Calculated properties

| Formula | System | Method | Remark | Result |
|---|---|---|---|---|
| bare C54-TiSi2(001) | S atom (in F3S; bonded to 3 F, and to Si of the surface) of reacted SF6 (split into F3S (on Si) and 3 × F (on Ti)), coverage 0.64 per nm² | PBEsol ΔSCF on r2SCAN+rVV10 geometries | not checked against measurements; the thin slab distorts; the surface is metastable, as it has a lower form; other products may be lower | ΔEB(S 2p3/2) relative to S bound to 6 F in SF6(g), with the adsorbate-free work function φ added to the Fermi-referenced EB -9.35 eV |
| dehydrated a-SiO2 (strained, exposed Si sites, 1.4 free OH nm⁻²) | S atom (bonded to H and C, and to Si of the surface) of intact adsorbed BuSH, adsorbate coverage of 0.69 per nm² | PBEsol ΔSCF on r2SCAN+rVV10 geometries | not checked against measurements; one small patch, and a learned potential made the glass; the surface is metastable, as it has a lower form | core-level S 2p3/2 binding-energy shift (relative to S bonded to H and C in gaseous BuSH) 1.66 eV |
| hydroxylated monoclinic ZrO2(-111), with 4.5 bridging OH per nm² | S atom (in C2H5S; bonded to C, and to Zr of the surface; accepting 2 H bonds from O) of reacted EtSH (split into C2H5S (on Zr) and H (on O)), coverage 0.75 per nm² | HSE06 ΔSCF on r2SCAN+rVV10 geometries | not checked against measurements; other products may be lower | ΔEB(S 2p3/2) relative to S bound to H and C in C₂H₅SH(g) -3.17 eV |